Relaxed structures from a DFT study of interstitial H in amorphous In-La oxide (In:La = 5:1)

They can include metastable forms and reference structures, such as a clean host or a free molecule. Learned potentials proposed many of the starting structures, and made any amorphous part.

A periodic cell (HIn50La10O90, charge -1), relaxed in HSE06:
151
Lattice="12.7259 0 0 0 12.7259 0 0 0 12.7259" pbc="T T T"
O 6.386 1.792 0.126
In 2.26 7.292 0.062
O 0.469 2.603 0.222
In 7.805 10.699 0.338
In 1.894 4.136 0.481
O 8.218 4.062 0.64
O 3.806 3.123 0.719
La 8.363 6.473 0.68
In 5.956 3.845 0.819
O 3.617 10.216 0.786
La 4.098 12.47 0.829
In 0.623 0.48 0.881
O 11.336 4.726 1.023
O 10.394 7.801 1.008
O 6.065 5.994 1.236
O 9.684 11.536 1.157
O 6.306 11.791 1.227
O 1.134 5.991 1.305
O 0.53 11.146 1.613
In 11.924 6.621 1.735
La 5.277 8.622 1.715
O 7.748 9.086 1.788
In 10.964 9.823 1.752
O 8.914 1.649 1.853
O 2.891 7.897 2.002
In 6.867 0.882 2.115
In 12.215 3.105 2.166
In 1.914 9.706 2.207
O 2.235 0.706 2.301
O 11.97 0.993 2.446
O 12.661 8.586 2.435
O 1.509 3.634 2.554
In 10.011 0.07 2.815
In 3.344 2.525 2.825
O 6.579 3.181 2.779
O 4.924 0.856 2.941
In 8.752 3.533 2.915
O 4.192 4.567 2.985
O 8.271 5.681 3.116
In 6.046 5.529 3.392
O 10.79 3.691 3.566
La 2.636 6.042 3.567
In 7.828 10.24 3.552
O 10.071 10.475 3.578
O 7.897 12.397 3.618
O 5.63 10.065 3.656
O 11.212 6.591 3.801
O 4.943 7.253 3.798
O 2.596 10.591 3.902
La 0.865 12.522 4.111
In 9.19 7.019 4.448
In 12.218 8.408 4.464
O 7.751 8.504 4.738
In 5.853 2.701 4.84
La 4.641 11.868 4.771
O 10.486 0.36 4.873
O 3.745 2.499 4.872
O 8.122 2.565 4.851
O 12.644 10.438 4.88
In 11.754 4.927 5.042
O 1.08 4.898 5.065
O 1.333 7.803 5.186
O 6.352 4.72 5.31
In 5.343 8.609 5.319
In 8.26 0.578 5.57
O 10.528 8.587 5.718
In 10.722 10.987 5.682
O 0.756 1.827 5.765
O 6.05 0.828 5.888
In 1.868 9.858 5.92
O 2.416 11.977 5.92
In 2.31 3.432 6.157
O 3.409 5.406 6.262
O 8.953 6.253 6.312
O 5.895 10.413 6.322
O 8.687 11.363 6.279
O 10.932 3.683 6.438
In 11.38 1.611 6.487
O 3.569 8.837 6.547
La 8.502 4.094 6.713
In 1.504 6.355 6.762
O 12.059 6.262 6.876
O 12.224 12.421 6.865
O 5.898 7.376 7.02
In 5.35 5.285 7.103
La 8.215 8.635 7.059
In 1.681 0.584 7.276
O 9.293 1.355 7.39
O 5.939 3.208 7.483
O 3.072 2.073 7.577
In 11.523 8.264 7.59
O 0.606 9.526 7.626
In 5.028 1.312 7.772
O 10.52 10.224 7.807
O 1.266 4.506 7.89
In 11.868 4.497 8.291
In 4.167 7.793 8.257
In 5.667 10.881 8.309
In 8.817 11.816 8.345
O 4.055 12.214 8.324
O 11.799 2.259 8.596
O 7.207 5.158 8.569
In 12.095 11.442 8.647
O 2.169 7.13 8.723
O 6.866 12.663 8.737
O 7.608 10.126 8.783
O 9.835 4.308 8.968
O 1.174 0.031 9.212
O 4.419 5.796 9.179
O 9.067 7.875 9.207
In 9.823 2.059 9.379
O 12.088 7.553 9.408
O 5.229 9.095 9.495
In 6.46 3.531 9.565
In 1.135 8.755 9.608
O 10.311 12.524 9.639
In 2.084 5.066 9.746
In 8.714 5.937 9.739
O 5.236 1.863 9.862
In 2.994 12.162 10.148
O 12.418 10.244 10.21
O 7.948 2.308 10.334
O 12.615 4.544 10.331
O 2.623 10.095 10.343
In 7.433 8.861 10.435
O 2.256 3.124 10.52
La 0.267 1.866 10.591
In 6.576 0.459 10.781
In 5.126 6.22 11.136
O 7.165 6.812 11.106
O 4.919 11.835 11.138
La 10.865 8.368 11.158
O 10.457 2.519 11.432
In 4.014 2.634 11.378
O 5.532 4.201 11.405
In 4.4 9.742 11.426
O 9.004 9.931 11.441
O 9.855 6.074 11.5
H 3.526 0.973 11.644
In 11.112 4.463 11.724
O 2.674 5.5 11.743
In 10.283 11.816 11.738
O 8.323 0.01 11.863
O 0.893 8.476 11.852
O 12.106 0.068 11.951
In 0.669 10.665 12.038
O 4.193 7.748 12.104
O 6.347 9.436 12.147
O 1.994 12.275 12.102
In 8.586 2.159 12.454
O 11.439 10.141 12.528

A periodic cell (HIn50La10O90, charge -1), relaxed in r2SCAN:
151
Lattice="12.7259 0 0 0 12.7259 0 0 0 12.7259" pbc="T T T"
In 2.317 7.316 0.038
O 6.332 1.766 0.12
O 0.388 2.755 0.163
In 7.794 10.835 0.309
In 1.916 4.192 0.475
O 8.162 4.015 0.645
La 8.413 6.328 0.646
O 3.787 3.084 0.72
O 3.728 10.09 0.726
In 0.734 0.689 0.819
In 5.9 3.845 0.835
O 10.365 7.698 0.946
La 3.972 12.342 0.918
O 11.251 4.761 1.096
O 9.696 11.684 1.105
O 6.247 11.807 1.246
O 1.141 6.039 1.286
O 6.08 6.014 1.266
O 1.135 11.348 1.337
In 11.956 6.665 1.737
La 5.326 8.587 1.712
In 10.41 9.689 1.723
O 8.893 1.667 1.872
O 8.148 9.306 1.851
O 2.946 7.873 2.005
In 6.794 0.91 2.141
In 12.207 3.168 2.208
In 1.905 9.642 2.233
O 2.21 0.848 2.333
O 12 1.023 2.384
O 12.616 8.694 2.366
O 1.52 3.688 2.543
In 10.029 0.113 2.82
O 6.548 3.142 2.817
In 3.377 2.553 2.854
O 4.224 4.567 2.925
O 4.847 0.801 2.972
In 8.738 3.514 2.971
O 8.276 5.655 3.174
In 6.068 5.531 3.425
O 10.775 3.659 3.633
La 2.643 6.03 3.581
O 10.058 10.614 3.607
O 7.854 12.474 3.642
O 5.641 10.066 3.662
In 7.811 10.334 3.692
O 11.205 6.628 3.782
O 4.937 7.243 3.813
O 2.625 10.629 3.858
La 0.874 12.602 4.084
In 12.201 8.476 4.404
In 9.189 7.047 4.49
O 7.71 8.498 4.739
O 12.662 10.495 4.839
La 4.645 11.859 4.835
O 10.487 0.436 4.875
O 3.744 2.527 4.914
O 8.113 2.613 4.919
In 5.846 2.746 4.943
O 1.052 4.91 5.043
In 11.722 4.962 5.058
O 1.326 7.845 5.13
In 5.332 8.59 5.342
O 6.335 4.773 5.379
In 8.255 0.612 5.587
O 0.749 1.853 5.724
O 10.505 8.634 5.67
In 10.742 11.036 5.686
O 6.047 0.837 5.915
In 1.838 9.894 5.904
O 2.408 12.007 5.89
In 2.29 3.446 6.183
O 3.392 5.414 6.209
O 8.679 11.372 6.241
O 8.95 6.314 6.381
O 6.03 10.343 6.379
In 11.38 1.652 6.482
O 10.907 3.714 6.472
O 3.565 8.933 6.531
In 1.491 6.381 6.719
La 8.483 4.152 6.769
O 12.035 6.284 6.849
O 12.221 12.441 6.859
O 5.831 7.431 7.09
La 8.146 8.721 7.097
In 5.293 5.368 7.179
In 1.63 0.578 7.257
O 9.314 1.297 7.444
O 5.849 3.217 7.536
O 3.023 2.05 7.615
In 11.454 8.258 7.575
O 0.547 9.555 7.61
In 4.995 1.291 7.805
O 10.507 10.255 7.792
O 1.266 4.509 7.863
In 11.886 4.532 8.316
In 8.876 11.915 8.334
O 4.083 12.146 8.259
In 4.086 8.032 8.372
In 5.764 10.892 8.363
O 11.851 2.259 8.58
O 7.167 5.151 8.632
O 2.134 7.109 8.643
In 12.12 11.403 8.644
O 6.858 0.019 8.703
O 7.744 10.247 8.875
O 9.845 4.278 8.977
O 4.375 5.858 9.194
O 9.093 7.87 9.22
O 1.185 12.629 9.181
In 9.873 2.071 9.427
O 12.075 7.514 9.376
O 5.55 9.029 9.548
In 6.388 3.496 9.614
In 1.127 8.735 9.577
In 2.205 5.122 9.685
O 3.029 9.689 9.734
O 10.393 12.547 9.693
In 8.733 5.911 9.76
O 5.141 1.779 9.949
In 3.003 11.992 10.073
O 12.376 10.201 10.249
O 7.935 2.299 10.339
O 12.668 4.517 10.335
O 2.367 3.184 10.408
La 0.458 1.897 10.499
In 7.539 8.858 10.485
In 6.578 0.442 10.781
In 5.184 6.19 11.127
O 4.922 11.791 11.111
O 7.236 6.77 11.161
La 10.909 8.323 11.182
O 5.49 4.162 11.432
In 4.502 9.686 11.383
In 3.917 2.434 11.464
O 10.471 2.446 11.484
O 9.934 5.991 11.482
O 9.089 9.932 11.505
H 2.253 11.053 11.553
O 2.705 5.52 11.741
In 10.384 11.812 11.744
O 2.642 0.741 11.828
In 11.217 4.379 11.786
O 0.94 8.453 11.781
O 8.328 12.709 11.828
O 12.381 12.689 11.905
O 4.274 7.725 12.107
In 0.6 10.637 12.12
O 6.439 9.399 12.247
In 8.566 2.127 12.466
O 11.431 10.109 12.696

A periodic cell (HIn50La10O90, charge -1), relaxed in HSE06:
151
Lattice="12.7259 0 0 0 12.7259 0 0 0 12.7259" pbc="T T T"
In 2.311 7.304 0.042
O 6.353 1.798 0.146
O 0.419 2.723 0.159
In 7.781 10.838 0.302
In 1.889 4.2 0.512
La 8.414 6.315 0.645
O 3.78 3.107 0.704
O 8.182 4.019 0.656
O 3.749 10.092 0.724
In 0.729 0.674 0.831
In 5.903 3.851 0.829
La 3.982 12.34 0.895
O 10.369 7.693 0.959
O 11.335 4.764 1.055
O 9.691 11.69 1.104
O 6.253 11.832 1.229
O 6.102 6.003 1.28
O 1.147 11.332 1.315
O 1.166 6.057 1.354
In 11.963 6.669 1.749
La 5.313 8.576 1.709
In 10.39 9.692 1.709
O 8.146 9.328 1.84
O 8.883 1.668 1.894
O 2.959 7.889 1.998
In 6.793 0.911 2.145
In 12.199 3.152 2.195
In 1.912 9.645 2.231
O 2.218 0.833 2.324
O 12.002 1.014 2.391
O 12.63 8.692 2.377
O 1.502 3.659 2.546
In 10.024 0.108 2.823
In 3.374 2.553 2.834
O 6.539 3.159 2.827
O 4.203 4.584 2.913
O 4.848 0.794 2.961
In 8.725 3.513 2.988
O 8.271 5.654 3.182
In 6.058 5.518 3.429
O 10.774 3.695 3.597
La 2.651 6.041 3.588
O 10.061 10.609 3.598
O 5.648 10.051 3.656
In 7.813 10.329 3.678
O 7.845 12.464 3.653
O 11.208 6.631 3.792
O 4.954 7.243 3.818
O 2.613 10.631 3.858
La 0.9 12.593 4.091
In 12.205 8.488 4.4
In 9.192 7.034 4.491
O 7.752 8.515 4.746
O 12.663 10.505 4.848
La 4.658 11.851 4.815
O 10.478 0.434 4.876
O 3.744 2.558 4.881
O 8.105 2.614 4.933
In 5.838 2.743 4.943
O 1.057 4.909 5.04
In 11.732 4.957 5.054
O 1.31 7.844 5.153
In 5.34 8.588 5.349
O 6.318 4.759 5.387
In 8.255 0.614 5.589
O 0.749 1.829 5.733
O 10.532 8.624 5.679
In 10.744 11.041 5.686
O 6.033 0.846 5.919
In 1.845 9.888 5.91
O 2.423 11.996 5.894
In 2.293 3.439 6.174
O 3.387 5.405 6.224
O 8.696 11.392 6.259
O 8.939 6.303 6.369
O 6.008 10.358 6.361
In 11.376 1.637 6.494
O 10.909 3.699 6.451
O 3.568 8.922 6.527
In 1.487 6.363 6.723
La 8.48 4.155 6.777
O 12.04 6.267 6.863
O 12.213 12.439 6.876
O 5.831 7.43 7.086
La 8.177 8.711 7.093
In 5.288 5.371 7.184
In 1.637 0.564 7.254
O 9.312 1.299 7.452
O 3.037 2.026 7.565
O 5.839 3.225 7.571
In 11.505 8.27 7.559
O 0.57 9.558 7.617
In 4.997 1.296 7.819
O 10.526 10.25 7.781
O 1.262 4.498 7.857
In 11.883 4.499 8.298
In 5.774 10.891 8.344
In 8.875 11.911 8.339
O 4.107 12.153 8.297
In 4.076 8.038 8.372
O 11.834 2.249 8.592
O 2.119 7.103 8.641
O 6.865 0.002 8.724
O 7.173 5.139 8.653
In 12.116 11.405 8.652
O 7.745 10.232 8.844
O 9.841 4.284 8.96
O 4.373 5.899 9.192
O 9.069 7.872 9.228
O 1.195 12.641 9.177
In 9.864 2.072 9.432
O 12.062 7.556 9.381
O 5.543 9.043 9.54
In 6.397 3.489 9.631
In 1.13 8.733 9.59
In 2.178 5.122 9.684
O 3.029 9.671 9.747
O 10.376 12.532 9.701
In 8.74 5.918 9.754
O 5.149 1.784 9.974
In 3.009 11.999 10.085
O 12.384 10.205 10.247
O 7.936 2.298 10.346
O 2.371 3.172 10.341
O 12.642 4.49 10.315
La 0.463 1.9 10.506
In 7.532 8.872 10.476
In 6.571 0.435 10.784
In 5.226 6.215 11.088
O 4.92 11.786 11.133
O 7.252 6.784 11.167
La 10.894 8.342 11.175
O 5.482 4.19 11.425
In 4.499 9.675 11.384
In 3.89 2.463 11.45
O 10.448 2.463 11.487
O 9.93 5.999 11.476
O 9.074 9.943 11.499
H 2.247 11.049 11.544
O 2.589 5.504 11.743
O 2.667 0.745 11.812
In 11.199 4.388 11.76
O 0.948 8.458 11.794
In 10.372 11.819 11.752
O 8.314 12.717 11.834
O 12.374 12.69 11.916
O 4.262 7.696 12.091
In 0.588 10.636 12.115
O 6.432 9.396 12.24
In 8.556 2.131 12.477
O 11.416 10.111 12.688

A periodic cell (HIn50La10O90, charge -1), relaxed in r2SCAN:
151
Lattice="12.7259 0 0 0 12.7259 0 0 0 12.7259" pbc="T T T"
O 0.395 2.692 0.143
In 2.314 7.282 0.064
O 6.307 1.763 0.159
In 7.806 10.855 0.309
In 1.911 4.14 0.449
O 3.704 2.91 0.685
O 8.116 4.007 0.685
La 8.457 6.299 0.653
In 0.748 0.614 0.789
O 3.816 10.086 0.81
In 5.816 3.86 0.902
O 10.4 7.681 0.971
La 3.986 12.341 0.989
O 11.29 4.747 1.067
O 1.4 11.29 1.063
O 9.72 11.667 1.088
O 1.183 5.992 1.314
O 6.189 6.172 1.265
O 6.273 11.805 1.302
In 12.005 6.65 1.733
La 5.383 8.549 1.72
In 10.437 9.679 1.711
O 8.146 9.304 1.825
O 8.908 1.655 1.881
O 2.963 7.851 2.027
In 6.8 0.915 2.177
In 12.219 3.112 2.161
In 1.952 9.647 2.244
O 12.008 0.958 2.341
O 2.175 0.786 2.37
O 12.668 8.703 2.368
O 1.528 3.663 2.529
O 4.352 4.636 2.495
In 10.042 0.089 2.81
In 3.347 2.516 2.8
O 6.577 3.118 2.843
In 8.774 3.495 2.983
O 4.84 0.821 3.054
O 8.339 5.634 3.186
In 6.139 5.539 3.391
O 10.828 3.636 3.608
La 2.753 5.944 3.554
O 10.074 10.591 3.6
O 7.892 12.456 3.64
O 5.647 10.041 3.67
In 7.824 10.32 3.672
O 11.269 6.604 3.782
O 4.952 7.194 3.842
O 2.621 10.661 3.875
La 0.809 12.675 4.208
In 12.251 8.46 4.402
In 9.25 7.025 4.5
O 3.811 3.044 4.718
O 7.74 8.472 4.713
O 10.524 0.426 4.861
O 8.17 2.608 4.917
In 5.88 2.722 4.919
O 12.678 10.476 4.874
La 4.626 11.817 4.864
O 1.134 4.934 5.048
In 11.802 4.916 5.026
O 1.383 7.862 5.143
O 6.384 4.762 5.335
In 5.377 8.576 5.328
In 8.312 0.599 5.576
O 0.762 1.873 5.615
O 10.539 8.609 5.658
In 10.757 11.024 5.688
O 6.102 0.81 5.846
In 1.855 9.91 5.928
O 2.38 12.023 5.968
In 2.317 3.463 6.18
O 3.453 5.531 6.295
O 6.06 10.343 6.348
O 8.699 11.341 6.256
O 8.967 6.327 6.402
In 11.416 1.641 6.533
O 10.96 3.708 6.46
O 3.62 8.973 6.564
In 1.515 6.417 6.727
La 8.524 4.133 6.771
O 12.067 6.273 6.822
O 12.185 12.42 6.849
In 5.382 5.282 7.14
O 5.921 7.39 7.065
La 8.216 8.708 7.066
O 3.399 1.99 7.203
In 1.756 0.682 7.362
O 9.283 1.267 7.444
O 6.06 3.179 7.522
In 11.469 8.222 7.579
O 0.594 9.516 7.656
In 5.219 1.232 7.791
O 10.507 10.2 7.799
O 1.302 4.569 7.861
H 1.153 2.123 8.225
In 4.175 7.793 8.235
In 11.884 4.536 8.319
In 5.705 10.831 8.323
In 8.869 11.85 8.346
O 4.094 12.153 8.281
O 11.677 2.286 8.632
O 7.16 5.179 8.636
In 12.152 11.362 8.624
O 2.205 7.167 8.72
O 6.861 12.687 8.718
O 7.641 10.169 8.883
O 9.826 4.304 8.966
O 4.41 5.748 9.199
O 9.104 7.886 9.228
O 1.196 12.466 9.224
O 12.079 7.438 9.366
In 9.78 2.05 9.451
O 5.156 9.122 9.527
In 6.371 3.545 9.644
In 1.101 8.694 9.626
In 2.206 5.07 9.71
In 8.737 5.93 9.744
O 10.375 12.497 9.691
O 5.154 1.786 9.928
In 3.069 12.142 10.107
O 12.3 10.125 10.234
O 12.69 4.495 10.324
La 0.42 1.831 10.414
O 7.886 2.307 10.37
O 2.376 3.116 10.4
In 7.544 8.853 10.504
O 2.483 10.178 10.666
In 6.581 0.443 10.805
O 7.208 6.797 11.127
In 5.16 6.185 11.159
La 10.921 8.284 11.207
O 4.93 11.85 11.189
In 3.921 2.371 11.453
O 10.427 2.432 11.506
O 5.471 4.16 11.494
O 9.933 5.962 11.471
In 4.463 9.743 11.48
O 9.107 9.912 11.518
O 2.727 5.486 11.745
In 10.424 11.764 11.736
O 2.616 0.634 11.828
In 11.222 4.346 11.762
O 0.837 8.299 11.801
O 12.432 12.608 11.85
O 8.333 12.703 11.829
In 0.682 10.553 11.991
O 4.245 7.735 12.101
O 6.436 9.444 12.194
In 8.537 2.131 12.501
O 11.499 10.094 12.71

A periodic cell (HIn50La10O90, charge -1), relaxed in r2SCAN:
151
Lattice="12.7259 0 0 0 12.7259 0 0 0 12.7259" pbc="T T T"
In 7.812 10.973 0.026
In 2.437 7.317 0.144
O 0.411 2.669 0.161
O 7.777 4.003 0.15
O 11.317 9.062 0.166
In 1.852 4.2 0.537
La 8.246 6.195 0.564
O 3.62 3.078 0.735
In 5.759 3.665 0.681
In 0.825 0.615 0.775
O 10.428 3.751 0.798
O 3.86 10.233 0.782
O 9.871 11.619 0.921
La 4.152 12.523 0.877
O 5.864 5.907 1.044
O 1.131 11.276 1.229
O 6.376 11.823 1.264
O 1.353 6.039 1.432
In 12.05 7.101 1.43
La 5.429 8.622 1.638
O 7.945 9.49 1.637
In 10.088 9.627 1.698
O 8.88 1.638 1.83
O 9.877 7.522 1.933
In 6.88 0.919 2.109
In 12.024 3.024 2.082
O 3.134 7.955 2.051
In 2.16 9.764 2.201
O 2.294 0.756 2.329
O 12.007 0.893 2.319
O 0.257 8.716 2.385
O 6.559 3.142 2.629
O 1.307 3.568 2.582
In 10.037 0.036 2.751
In 3.207 2.585 2.91
In 8.784 3.436 2.987
O 4.083 4.531 3.036
O 8.148 5.476 2.951
O 4.995 0.935 3.097
In 5.999 5.398 3.293
O 9.987 10.638 3.541
O 10.786 3.735 3.605
La 2.637 6.167 3.607
O 5.571 10.057 3.551
In 7.695 10.391 3.581
O 11.524 6.673 3.734
O 7.864 12.476 3.717
O 5.065 7.203 3.759
In 9.304 6.996 3.914
O 2.656 10.719 3.913
La 0.879 12.647 4.082
In 12.324 8.536 4.341
O 7.842 8.502 4.523
In 5.824 2.57 4.748
O 10.528 0.429 4.798
O 8.057 2.479 4.795
O 0.007 10.562 4.808
La 4.619 11.89 4.814
O 3.685 2.437 4.974
In 11.787 5.048 4.991
O 1.142 4.954 5.135
O 6.338 4.604 5.231
In 5.467 8.623 5.235
O 1.375 7.936 5.305
In 10.798 11.097 5.594
In 8.251 0.524 5.733
O 0.693 1.859 5.684
O 10.741 8.85 5.75
O 9.189 6.228 5.835
O 6.043 0.814 6.016
In 1.925 9.969 5.955
O 2.388 12.08 5.961
O 6.103 10.496 6.121
In 2.269 3.473 6.19
O 3.435 5.471 6.34
In 11.337 1.681 6.404
O 11.025 3.779 6.395
O 3.731 9.033 6.49
O 8.943 11.405 6.539
La 8.588 4.114 6.566
In 1.528 6.404 6.8
La 8.472 8.429 6.833
O 12.094 6.295 6.892
O 5.986 7.378 6.94
O 12.122 12.396 6.887
In 5.424 5.292 7.012
O 9.273 1.71 7.223
In 1.446 0.621 7.266
O 5.667 3.227 7.513
In 11.777 8.29 7.528
In 4.763 1.375 7.691
O 2.811 2.115 7.711
O 0.703 9.683 7.741
O 1.296 4.607 8.015
In 5.804 10.906 8.147
In 4.244 7.837 8.15
O 4.134 12.159 8.209
In 11.895 4.503 8.265
O 10.535 9.862 8.333
O 7.25 5.046 8.407
O 11.897 2.281 8.489
O 7.549 9.775 8.521
O 2.288 7.239 8.699
In 8.919 11.337 8.745
In 12.152 11.343 8.698
O 9.882 4.267 8.898
O 7.091 12.42 8.983
O 8.879 7.638 9.141
In 9.785 2.044 9.247
O 4.563 5.835 9.188
O 1.139 12.652 9.196
O 12.234 7.517 9.409
O 5.179 9.162 9.441
O 10.457 12.575 9.447
In 6.29 3.521 9.519
In 2.597 5.134 9.583
O 5.012 1.752 9.823
In 8.659 5.698 9.798
In 1.229 8.778 9.772
In 3.047 12.191 10.036
In 7.175 8.598 10.181
O 7.905 2.423 10.273
O 2.653 10.201 10.399
O 12.373 10.185 10.388
La 0.23 1.785 10.545
O 12.321 4.41 10.503
O 2.126 3.318 10.556
La 10.598 8.536 10.648
H 0.554 4.356 10.669
In 6.545 0.608 10.817
O 9.122 10.503 11.023
O 7.068 6.649 11.053
O 10.56 1.843 11.244
O 4.876 11.928 11.193
O 5.259 4.051 11.295
In 3.785 2.392 11.422
In 5.05 6.104 11.377
In 4.461 9.836 11.407
O 9.811 6.18 11.489
In 10.283 12.346 11.602
O 2.78 5.594 11.708
O 2.503 0.68 11.791
O 1.094 8.471 11.915
O 8.254 0.301 12.009
O 6.533 9.477 11.962
O 12.364 12.475 11.97
O 4.323 7.859 12.115
In 11.439 5.136 12.294
In 8.975 2.41 12.449
In 0.204 10.358 12.374
O 5.727 1.578 12.715

A periodic cell (HIn50La10O90, charge -1), relaxed in HSE06:
151
Lattice="12.7259 0 0 0 12.7259 0 0 0 12.7259" pbc="T T T"
In 7.809 11.001 0.022
O 0.439 2.656 0.15
In 2.438 7.312 0.141
O 7.79 3.954 0.151
O 11.307 9.054 0.177
In 1.851 4.2 0.535
La 8.24 6.144 0.561
O 3.624 3.115 0.738
In 5.773 3.642 0.656
In 0.846 0.607 0.767
O 10.466 3.728 0.761
O 3.89 10.252 0.792
O 9.87 11.625 0.922
La 4.193 12.55 0.857
O 5.899 5.874 1.073
O 1.112 11.263 1.233
O 6.41 11.914 1.24
O 1.377 6.032 1.429
In 12.032 7.101 1.447
La 5.418 8.625 1.648
O 7.921 9.534 1.644
In 10.052 9.621 1.681
O 8.9 1.628 1.876
O 9.838 7.521 1.934
O 3.133 7.968 2.042
In 12.025 3.009 2.069
In 6.917 0.903 2.24
In 2.164 9.771 2.191
O 2.315 0.76 2.306
O 12.032 0.886 2.32
O 0.27 8.684 2.403
O 6.547 3.101 2.617
O 1.291 3.553 2.565
In 10.077 0.019 2.753
In 3.193 2.605 2.89
In 8.78 3.42 3.028
O 8.143 5.445 2.956
O 5.002 0.897 3.121
O 4.064 4.551 3.054
In 5.985 5.392 3.283
O 10 10.629 3.527
O 10.79 3.754 3.576
La 2.64 6.189 3.601
O 5.598 10.053 3.564
In 7.714 10.373 3.603
O 5.081 7.213 3.75
O 11.486 6.691 3.759
O 7.877 12.445 3.773
In 9.28 6.975 3.912
O 2.654 10.717 3.905
La 0.916 12.635 4.068
In 12.308 8.549 4.346
O 7.869 8.507 4.552
O 10.535 0.427 4.797
O 8.037 2.478 4.811
In 5.8 2.579 4.771
O 0.005 10.576 4.798
La 4.622 11.872 4.819
O 3.669 2.458 4.938
In 11.785 5.052 4.984
O 1.133 4.958 5.123
O 6.323 4.602 5.22
In 5.465 8.619 5.244
O 1.341 7.937 5.32
In 10.806 11.112 5.593
O 0.685 1.831 5.682
In 8.248 0.53 5.76
O 9.168 6.225 5.837
O 10.76 8.874 5.784
O 6.027 0.826 6.024
In 1.917 9.96 5.952
O 2.389 12.062 5.958
O 6.06 10.493 6.146
In 2.258 3.472 6.167
O 3.419 5.459 6.337
In 11.343 1.676 6.409
O 11.026 3.776 6.378
O 3.709 8.997 6.463
La 8.591 4.119 6.58
O 8.96 11.421 6.551
In 1.522 6.395 6.796
La 8.499 8.416 6.847
O 12.094 6.297 6.913
O 5.963 7.367 6.934
O 12.111 12.393 6.907
In 5.407 5.294 6.998
O 9.282 1.724 7.219
In 1.446 0.6 7.256
O 5.643 3.245 7.508
In 11.805 8.301 7.541
In 4.747 1.384 7.692
O 2.802 2.103 7.658
O 0.703 9.698 7.745
O 1.288 4.608 8.014
In 4.228 7.848 8.143
In 5.809 10.906 8.167
O 4.148 12.168 8.228
In 11.892 4.491 8.254
O 7.251 5.04 8.412
O 10.539 9.85 8.365
O 11.884 2.29 8.499
O 7.554 9.762 8.519
O 2.276 7.25 8.684
In 12.148 11.347 8.712
In 8.924 11.321 8.75
O 9.883 4.283 8.883
O 7.102 12.389 9.004
In 9.785 2.049 9.246
O 4.536 5.855 9.176
O 8.873 7.642 9.16
O 1.143 12.665 9.192
O 12.237 7.553 9.429
O 5.185 9.146 9.438
O 10.447 12.566 9.445
In 6.291 3.516 9.508
In 2.585 5.135 9.574
O 5.016 1.766 9.793
In 8.66 5.704 9.793
In 1.233 8.789 9.784
In 3.045 12.179 10.039
O 7.903 2.417 10.234
In 7.165 8.595 10.182
O 2.691 10.184 10.358
O 12.382 10.195 10.401
O 2.144 3.311 10.541
O 12.329 4.418 10.515
La 0.239 1.79 10.55
La 10.593 8.552 10.644
H 0.557 4.357 10.679
In 6.54 0.62 10.799
O 9.14 10.516 11.048
O 7.063 6.652 11.061
O 10.558 1.833 11.231
O 4.876 11.917 11.184
O 5.268 4.078 11.277
In 5.039 6.115 11.333
In 3.799 2.39 11.417
In 4.466 9.833 11.415
O 9.802 6.175 11.486
In 10.282 12.351 11.594
O 2.759 5.607 11.685
O 2.508 0.676 11.78
O 1.136 8.515 11.931
O 6.543 9.502 11.949
O 8.255 0.321 11.996
O 12.358 12.482 11.979
O 4.338 7.849 12.133
In 11.434 5.15 12.288
In 0.174 10.358 12.39
In 9.003 2.383 12.472
O 5.623 1.602 12.593
